DFT results

bare (100) face of TiN, reaction [C6H5O3P]H* + MoCl5 → [C6H5O3P]MoCl4* + HCl at a full inhibitor layer of phenylphosphonic acid (bound by PhPO3H2 → PC6H6O3* + ½ H2; 4.5 per nm²), less one molecule per cell,, supercell area 1.78 nm², p_gas = 10 Pa; transition-state theory on rev-vdW-DF2//r²SCAN+rVV10 (remark: not checked against measurements; an unconfirmed saddle; each molecule is taken to wait as the bound ion; the adsorbed precursor is ionized, so this holds only at about one per cell; with estimated vibrations); lg(r_net / s⁻¹) per site, competing pathways excluded, T = 250 °C -11.0; lg(r_net / s⁻¹) per site, competing pathways excluded, T = 400 °C -7.6; lg(r_net / s⁻¹) per site, competing pathways excluded, T = 550 °C -6.6
W(110), with half a layer of O in threefold hollows (2×1), reaction Ru(EtCp)2 → C14H17Ru* + H* (by C-H scission, on the surface's metal atoms; Ru(EtCp)2 = bis(ethylcyclopentadienyl)ruthenium) at a full inhibitor layer of (dimethylamino)trimethylsilane (bound by SiMe3(NMe2) → SiC3H9* + C2H6N*; 1.2 per nm²), less one molecule per cell,, 1.70 nm² cell, gas at 10 Pa; transition-state theory on optB88-vdW//r²SCAN+rVV10 (remark: not checked against measurements; assumes that the H is carried off; with estimated vibrations); lg(r_net / s⁻¹) per site, competing pathways excluded, T = 150 °C 3.9; lg(r_net / s⁻¹) per site, competing pathways excluded, T = 250 °C 3.5; lg(r_net / s⁻¹) per site, competing pathways excluded, T = 350 °C 2.9
amorphous HfO2 with 6.7 OH per nm², reaction O-[C4H12NSi]* + Hf(OiPr)4 → O-Hf(OiPr)3* + [C4H12NSi]OiPr (Hf(OiPr)4 = tetraisopropoxohafnium) at a full inhibitor layer of bis(dimethylamino)dimethylsilane (bound by SiMe2(NMe2)2 + H* → SiC4H12N* + C2H7N; 1.7 per nm²), 1.19 nm² cell, gas at 10 Pa; transition-state theory on ωB97M-V//r²SCAN+rVV10 (remark: not checked against measurements; crowded by its periodic images; one patch of a glass that a learned potential made; with estimated vibrations); decadic logarithm of the rate coefficient in s⁻¹ for reaction out of the adsorbed state at 250 °C -5.7
methylated amorphous SiO2 (a model of SiOCH), with 2.8 Si-CH3 and 1.4 OH per nm², carrying the product of O-H* + Mo(cht)(CO)3 → O-Mo(CO)3(cht·H)*, reaction Mo(CO)3(cht·H)* + H2 → Mo(CO)2(cht·H)(H2)* + CO, 1.45 nm² cell; r²SCAN+rVV10 (remark: not checked against measurements; an unconfirmed saddle; one patch of a glass that a learned potential made; the ligand could probably leave far faster unaided; the precursor's own reaction is doubtful; the slab may have a lower form); reaction barrier from the adsorbed state 0.96 eV; ETS − E(separated reactants) 0.89 eV